First-principles data

crystal  space group  theory  volume per atom [Å³ per atom]
GaTaW$_8$Se$_3$S$_{15}$  P-3m1, no. 164  r²SCAN+rVV10  20
Au$_9$Ti$_{24}$N$_{16}$  Cm, no. 8  DFT (r2SCAN)  12
W6Re8Os  P42/mnm  DFT (r2SCAN)  15
IrPd$_6$Au$_2$Zn$_9$  Cmmm, no. 65  DFT (r2SCAN)  14
arsenopyrite-type FeAsSe  -  DFT (r2SCAN)  16
MgTi$_3$V$_2$Si$_2$O$_{16}$  P2$_1$/c, no. 14  DFT (r2SCAN)  12
Ag$_5$Al$_3$Se$_6$I$_2$  I-43m, no. 217  r²SCAN+rVV10  26
Ba$_4$Sb$_3$  I-43d, no. 220  r²SCAN+rVV10  41